First-principles data

## (10-10)-oriented AuCuSn2 surface (space group P-3m1, No. 164), 7.5 Å film
SevenNet-0 (machine-learned potential) results
surface energy: 0.39 J/m2

## (001)-oriented GaCl2 surface (space group Pnna, No. 52), 14.2 Å film
PET-MAD-S 1.6 (machine-learned potential) results
surface energy: 0.07 J/m2

## (010)-oriented Co3NiCu surface (space group Imm2, No. 44), 7.1 Å film
EAM (force field) results
surface energy: 1.93 J/m2

## Pb4SSeTe2 (space group C2/m), (010) surface, 6.6 Å film
PBEsol results
surface energy: 0.54 J/m2

## (001)-oriented rock salt HfN surface (space group Fm-3m, No. 225), 13.5 Å film
r2SCAN+SOC results
remark: doubtful: it includes the strain energy of another functional's geometry
surface energy: 1.56 J/m2

## (010)-oriented FeB-type YPt surface (space group Pnma, No. 62), 6.7 Å film
PBE results
remark: doubtful: it includes the strain energy of another functional's geometry
surface energy: 1.30 J/m2

## AuIn4 (space group Ccce), (001) surface, 9.6 Å film
PBEsol results
surface energy: 0.70 J/m2

## (100)-oriented WRuO4 surface (space group Cmmm, No. 65), 3.4 Å film
PET-OMAD-S (machine-learned potential) results
surface energy: 2.05 J/m2

## RuIr2Si6 (space group I4/mmm), (100) surface, 5.9 Å film
PBEsol results
surface energy: 1.44 J/m2

## CoPtGeSi (space group Pmn21), (100) surface, 7.0 Å film
PBEsol results
surface energy: 1.98 J/m2

## (110)-oriented LiAlF4 surface (space group P-43m, No. 215), 11.7 Å film
PBEsol results
surface energy: 0.29 J/m2

## (100)-oriented Co2NiSi6 surface (space group I4/mmm, No. 139), 5.6 Å film
r2SCAN results
remark: doubtful: it includes the strain energy of another functional's geometry
surface energy: 1.87 J/m2

## Cu2S (space group P43212), (001) surface, 5.2 Å film
PBEsol+D3(BJ) results
remark: doubtful: it includes the strain energy of another functional's geometry
surface energy: 1.10 J/m2

## (100)-oriented TiPdSi2 surface (space group Pmn2_1, No. 31), 3.9 Å film
PBE results
surface energy: 1.23 J/m2

## (001)-oriented LiCoAs surface (space group P4/nmm, No. 129), 6.1 Å film
PBEsol results
surface energy: 0.44 J/m2

## InScNBi (space group P3m1), (11-20) surface, 3.6 Å film
CHGNet 0.3.0 (machine-learned potential) results
remark: doubtful: the cells may differ in a second way, such as a distortion that only some of them made, so their differences needn't come from the stated change
surface energy: 0.02 J/m2